Crystal; Space group; System; Functional; Remark; Result
ferroelectric orthorhombic HfO2; -; (Si_Hf + Ti_Hf) complex, charge -3, spin 3/2, about C1 symmetry, nucleus: O with 1 Si at 1.68 Å and 2 Hf at 2.17 to 2.22 Å, 3.65 Å from the atom with the most spin; PBEsol on HSE06 geometries; "a state with opposed spins is lower; the ground state is unsure; the electron may be partly the host's own"; "¹⁷O isotropic hyperfine coupling constant -22.2 MHz; ¹⁷O anisotropic hfi parameter (A∥ − a)/2 -3.17 MHz; N↑ − N↓ in the atom's Voronoi cell 0.066 electrons"
bixbyite In2O3; Ia-3, #206; (N_O + Sn_In) complex, charge +1, spin 1/2, on the In site with 6 O at a mean 2.18 Å, about C1 symmetry, nucleus: O with 1 Sn at 2.11 Å and 3 In at 2.21 to 2.29 Å, 2.82 Å from the atom with the most spin; HSE06; -; "¹⁷O isotropic hyperfine coupling constant -8.99 MHz; ¹⁷O anisotropic hfi parameter (A∥ − a)/2 -7.52 MHz; ¹⁷O NQCC 2.72 MHz; nuclear quadrupole coupling asymmetry η 0.36; N↑ − N↓ in the atom's Voronoi cell 0.040 electrons; l = 0 projected spin population in the atom's PAW sphere 0.001 electrons"
beta-Ga2O3; C2/m; K on Ga's site, charge +1, spin 3/2, on the Ga site with 4 O at a mean 1.84 Å, about C1 symmetry, nucleus: O with 3 Ga at 1.86 to 1.99 Å, 5.31 Å from the atom with the most spin; HSE06; a lower, rearranged state exists; "¹⁷O isotropic hyperfine coupling constant -13.9 MHz; ¹⁷O anisotropic hfi parameter (A∥ − a)/2 -16.8 MHz; ¹⁷O NQCC 2.71 MHz; nuclear quadrupole coupling asymmetry η 0.53; N↑ − N↓ in the atom's Voronoi cell 0.299 electrons; l = 0 projected spin population in the atom's PAW sphere 0.007 electrons"
α-Al2O3; R-3c; Ga on Al's site next to interstitial Cu, charge +3, spin 1, about C1 symmetry, nucleus: O with 4 Al at 1.91 to 2.13 Å and 1 Cu at 1.92 Å, 1.92 Å from the atom with the most spin; r²SCAN on HSE06 geometries; in a test radical the isotropic part was over 25% off the all-electron value; "¹⁷O isotropic hyperfine coupling constant -21.7 MHz; ¹⁷O anisotropic hfi parameter (A∥ − a)/2 -14.8 MHz"
hexagonal La2O3; -; (N_O + Y_La) complex, charge 0, spin 1/2, on the O site with 6 La at a mean 2.73 Å, about Cs symmetry, nucleus: O with 4 La at 2.36 to 2.40 Å, 3.1 Å from the atom with the most spin; HSE06; -; "¹⁷O isotropic hyperfine coupling constant -1.29 MHz; ¹⁷O anisotropic hfi parameter (A∥ − a)/2 -1.68 MHz; ¹⁷O NQCC -0.20 MHz; nuclear quadrupole coupling asymmetry η 0.39; N↑ − N↓ in the atom's Voronoi cell 0.010 electrons; integrated p spin density inside the atomic PAW sphere 0.007 electrons"
rutile TiO2; -; Rh_Ti, charge +2, spin 3/2, about C2 symmetry, nucleus: O with 1 Rh at 1.97 Å and 2 Ti at 1.97 to 1.98 Å, 1.97 Å from the atom with the most spin, mean of 2 alike; HSE06; the ground state is unsure; "¹⁷O isotropic hyperfine coupling constant -0.37 MHz; ¹⁷O anisotropic hfi parameter (A∥ − a)/2 -1.51 MHz; ¹⁷O NQCC -6.55 MHz; nuclear quadrupole coupling asymmetry η 0.38; N↑ − N↓ in the atom's Voronoi cell 0.023 electrons; integrated p spin density inside the atomic PAW sphere 0.016 electrons"
baddeleyite (ZrO2); -; Cr_Zr, charge +1, spin 1/2, about C1 symmetry, nucleus: O with 1 Cr at 2.03 Å and 3 Zr at 2.18 to 2.55 Å, 2.03 Å from the atom with the most spin; DD-PBE0 on HSE06 geometries; -; "¹⁷O isotropic hyperfine coupling constant 2.49 MHz; ¹⁷O anisotropic hfi parameter (A∥ − a)/2 -5.66 MHz; ¹⁷O NQCC -3.67 MHz; N↑ − N↓ in the atom's Voronoi cell -0.003 electrons"
HfSiO4; I41/amd; Si on Hf's site next to a vacancy of O, charge +1, spin 1/2, about Cs symmetry, nucleus: O with 1 Si at 1.59 Å and 1 Hf at 2.00 Å, 3.51 Å from the atom with the most spin, mean of 2 alike; DD-PBE0 on HSE06 geometries; this charge is never the stable one; "¹⁷O isotropic hyperfine coupling constant -4.68 MHz; ¹⁷O anisotropic hfi parameter (A∥ − a)/2 -1.57 MHz; ¹⁷O NQCC -3.34 MHz; N↑ − N↓ in the atom's Voronoi cell 0.017 electrons"
cubic Y2O3; Ia-3; Ca on Y's site next to a vacancy of O, charge 0, spin 1/2, on the Y site with 6 O at a mean 2.28 Å, about C1 symmetry, nucleus: O with 4 Y at 2.25 to 2.32 Å, 4.54 Å from the atom with the most spin; PBEsol on HSE06 geometries; -; "¹⁷O isotropic hyperfine coupling constant -8.76 MHz; ¹⁷O anisotropic hfi parameter (A∥ − a)/2 -2.05 MHz; ¹⁷O NQCC 0.54 MHz; N↑ − N↓ in the atom's Voronoi cell 0.035 electrons"
B1 MgO; -; Cu_Mg, charge +1, spin 1, about Oh symmetry, nucleus: O with 1 Cu at 2.03 Å and 5 Mg at 2.11 to 2.21 Å, 2.03 Å from the atom with the most spin, mean of 6 alike; DD-PBE0 on HSE06 geometries; -; "¹⁷O isotropic hyperfine coupling constant -22.5 MHz; ¹⁷O anisotropic hfi parameter (A∥ − a)/2 -13.3 MHz; ¹⁷O NQCC -4.33 MHz; N↑ − N↓ in the atom's Voronoi cell 0.145 electrons"
rutile SnO2; -; Ni_Sn, charge +1, spin 1/2, about C2v symmetry, nucleus: O with 1 Ni at 1.91 Å and 2 Sn at 2.09 to 2.11 Å, 2.66 Å from the atom with the most spin, mean of 4 alike; PBEsol on HSE06 geometries; -; "¹⁷O isotropic hyperfine coupling constant -1.41 MHz; ¹⁷O anisotropic hfi parameter (A∥ − a)/2 -6.78 MHz; ¹⁷O NQCC 8.22 MHz; N↑ − N↓ in the atom's Voronoi cell 0.041 electrons"
α-quartz SiO2; P3221, #154; (Hf_Si + Sn_Si) complex, charge +1, spin 1/2, about C1 symmetry, nucleus: O with 1 Si at 1.62 Å and 1 Hf at 1.92 Å, 2.56 Å from the atom with the most spin; r²SCAN on HSE06 geometries; in a test radical the isotropic part was over 25% off the all-electron value; "¹⁷O isotropic hyperfine coupling constant -18.9 MHz; ¹⁷O anisotropic hfi parameter (A∥ − a)/2 -10.8 MHz"
rutile GeO2; -; Au_Ge, charge 0, spin 1/2, about C2h symmetry, nucleus: O with 2 Ge at 1.87 to 1.92 Å and 1 Au at 1.96 Å, 1.96 Å from the atom with the most spin, mean of 2 alike; HSE06; -; "¹⁷O isotropic hyperfine coupling constant -9.41 MHz; ¹⁷O anisotropic hfi parameter (A∥ − a)/2 -2.75 MHz; ¹⁷O NQCC 10.4 MHz; nuclear quadrupole coupling asymmetry η 0.46; N↑ − N↓ in the atom's Voronoi cell 0.011 electrons; l = 0 projected spin population in the atom's PAW sphere 0.001 electrons"
ordered Hf0.5Zr0.5O2; Pc, #7; (Al_Hf + H_i) complex, polar orthorhombic phase, Hf and Zr in alternate (001) planes, charge -1, spin 1/2, about C1 symmetry, nucleus: O with 2 Hf at 2.13 to 2.26 Å and 2 Zr at 2.15 to 2.21 Å, 2.21 Å from the atom with the most spin; HSE06; this charge is never the stable one; "¹⁷O isotropic hyperfine coupling constant -6.58 MHz; ¹⁷O anisotropic hfi parameter (A∥ − a)/2 -5.17 MHz; N↑ − N↓ in the atom's Voronoi cell 0.064 electrons; l = 0 projected spin population in the atom's PAW sphere 0.001 electrons; integrated p spin density inside the atomic PAW sphere 0.016 electrons"
ZrSiO4; I41/amd; interstitial H next to interstitial H, charge +1, spin 1/2, about C1 symmetry, nucleus: O with 1 H at 0.99 Å, 1 Si at 1.69 Å and 2 Zr at 2.30 to 2.59 Å, 2.3 Å from the atom with the most spin; r²SCAN on HSE06 geometries; "this charge is never the stable one; in a test radical the isotropic part was over 25% off the all-electron value"; "¹⁷O isotropic hyperfine coupling constant 0.10 MHz; ¹⁷O anisotropic hfi parameter (A∥ − a)/2 -1.12 MHz"
wurtzite ZnO; -; (Ag_Zn + Li_Zn) complex, charge 0, spin 1, about Cs symmetry, nucleus: O with 2 Zn at 1.98 Å, 1 Li at 2.05 Å and 1 Ag at 2.10 Å, 2.1 Å from the atom with the most spin; r²SCAN on HSE06 geometries; in a test radical the isotropic part was over 25% off the all-electron value; "¹⁷O isotropic hyperfine coupling constant -35.0 MHz; ¹⁷O anisotropic hfi parameter (A∥ − a)/2 -28.3 MHz"